LAK gives LaPtPb₂Si (No. 107) ([110] axis strained by +2.4%, remaining dimensions unchanged) a DOS within ~0.2 eV of E_F of 0.277 states/eV per atom. HSE gives GdAu₂Li (No. 225) an E_form of -0.6 eV per atom. r²SCAN+D3(BJ) predicts that selenium monosulfide (No. 1) (under an applied pressure of 3 GPa) (remark: doubtful) has a m_e* of 0.25 mₑ. DD-RSH-CAM gives Al₅Sb₃Te₃ (No. 25) (+1.5% (001) biaxial strain, out-of-plane dimension fixed) a computed energy band gap of 1.4 eV. r²SCAN+rVV10 gives WMo₂Ni₂ (No. 107) ([001] axis strained by -2.4%, remaining dimensions unchanged) a computed energy band gap of 0.0 eV. optB88-vdW predicts that Ti₂PSb (No. 194) ([112̄0] axis strained uniaxially by -2%) has a cell volume per atom of 18 A^3/atom. HISS+SOC predicts that ZnSnS (No. 11) has a computed energy band gap of 0.0 eV. r²SCAN gives LaCoPb₂ (No. 63) a theoretical density of 10.05 g/cc, a mean nearest-neighbor separation of 2.751 Å, an a-axis lattice constant of 4.659 Å, a b-axis lattice constant of 18.36 Å, a cell length c of 4.730 Å and an average distance from the Pb site to its first coordination shell of 2.599 Å. SevenNet-l3i5 (machine-learned potential) predicts that Li₂ZnGeTe₄ (No. 121) has a minimum optical phonon frequency ω_min at the Γ point (imaginary modes negative) of 49.39 1/cm. SOGGA11 gives VCr₂CoRh₄ (No. 139) a DOS within ~0.2 eV of E_F of 1.189 states/eV per atom, a spin polarisation in the vicinity of the Fermi level of 28.86 % and a maximum atom-resolved spin moment of 1.003 μ_B. rVV10 predicts that C₁₂H₆N₂O₂S₂ (No. 14) (under an applied pressure of 2 GPa) (remark: doubtful: the cell isn't fully relaxed) has a computed minimum vertical band gap of 0.872 eV. GFN1-xTB (tight binding) gives TiSi₃C₄ (No. 38) (remark: without LO-TO splitting) a maximum zone-center phonon frequency (no LO-TO splitting) of 734 1/cm. DFT-LDA gives PbGeBr₄ (No. 10) a m_e* of 0.32 mₑ. HSE gives La2Pd4Pt2Ga (C2/m) (remark: doubtful: it includes the strain energy of another functional's geometry) an E_form of -1.1 eV per atom. PET-OMAD-S (machine-learned potential) gives Hf3TiBi2As2 (P3m1) a bulk modulus of 106 GPa. HSE gives Nb₃MoAs₆ (No. 8) (under an applied pressure of 6 GPa) a DOS within ~0.2 eV of E_F of 0.258 states/eV per atom. GGA-PBEsol gives Li₄Ag₃ (No. 139) a DOS within ~0.2 eV of E_F of 0.309 states/eV per atom. MACE-MPA-0 (machine-learned potential) predicts that Mg5Hg3 (Cmmm) (remark: without LO-TO splitting) has a maximum zone-center phonon frequency (no LO-TO splitting) of 232 1/cm. DFT-LDA gives NaMnSb2 (P4/nmm) (remark: doubtful: it relaxed to a cell whose proportions differ from the given one's by over 8%) a DOS within ~0.2 eV of E_F of 0.658 states/eV per atom and a maximum atom-resolved spin moment of 2.981 μ_B. LDA+U predicts that ScCr₂AlO₆ (No. 146) has a computed energy band gap of 2.5 eV. rVV10 gives fcc Ar (Fm-3m) a G_H of 2.51 GPa, a Hill-averaged Young's modulus of 6.43 GPa, an elastic stiffness constant C11 of 6.76 GPa, an elastic stiffness constant C12 of 4.04 GPa and an elastic stiffness constant C44 of 3.77 GPa. Experiment gives it a shear modulus of 1 GPa (solid, 76.8 K, Hill average of single-crystal elastic constants), a Young's modulus of 3.5 GPa (solid, 0 K), a C11 of 2.77 GPa (solid, single crystal, 80 K), a C12 of 1.56 GPa (solid, single crystal, 82.3 K, Brillouin scattering) and a C44 of 1.12 GPa (solid, single crystal, 82.3 K, Brillouin scattering). r²SCAN predicts that zinc indium selenide (No. 111) (remark: without LO-TO splitting) has a maximum zone-center phonon frequency (no LO-TO splitting) of 214 1/cm. DFT-LDA gives MnRu2In3 (P4/mmm) a magnetic moment of 0.5 μ_B/atom. HSE12s gives CuAuSn (No. 139) (+2% biaxial strain parallel to (001)) a cell volume per atom of 19 A^3/atom. GGA-PBEsol predicts that NaAlSiSe₄ (No. 82) has a minimum optical phonon frequency ω_min at the Γ point (imaginary modes negative) of 60.01 1/cm, an average electronic part of the relative permittivity of 5.652, a long-wavelength index of refraction (isotropic average) of 2.377 and a Δn (n_e − n_o) of -0.037. PET-OMat-S (machine-learned potential) predicts that C₄H₁₄Br₂CoN₂O₆ (No. 14) has a G_H of 8.02 GPa, a Hill-averaged Young's modulus of 20.71 GPa, a ν (Hill average) of 0.291, a v_L (polycrystal) of 3.694 km s⁻¹, an aggregate shear-wave velocity V_S of 2.006 km s⁻¹ and a Debye temperature (elastic) of 294.1 K. HSE gives Ag3TaSSe3 (R3m) (-1% biaxial strain in the (11-20) plane) a cell length c of 10.98 Å, a theoretical density of 5.310 g/cc, a mean nearest-neighbor separation of 2.452 Å, a minimum distance from Se to its nearest neighbors of 2.455 Å, a distance from selenium to the furthest atom in its first coordination sphere of 2.656 Å and a lattice strain perpendicular to the (112̄0) planes of 0.763 %. vdW-DF3-opt1 gives Hf₃Fe₂Ni (No. 139) (I4/mmm-ordered, unlike-pair fraction 67%) a computed energy band gap of 0.0 eV. SevenNet-l3i5 (machine-learned potential) gives HgTaNi₂ (No. 123) a minimum optical phonon frequency ω_min at the Γ point (imaginary modes negative) of 61.81 1/cm. rMGGAC predicts that HfZr₄Zn (No. 123) (+1.5% biaxial strain parallel to (100)) has a DOS within ~0.2 eV of E_F of 1.124 states/eV per atom. GGA-PBEsol predicts that moncheite (platinum ditelluride) has a DOS within ~0.2 eV of E_F of 0.440 states/eV per atom and a ⟨v_F⟩ of 5.434 10⁵ m/s. r²SCAN predicts that rhombohedral potassium niobium oxide (No. 160) (applied [112̄0]–[11̄00] shear of +2.25%) has a m_e* of 0.67 mₑ.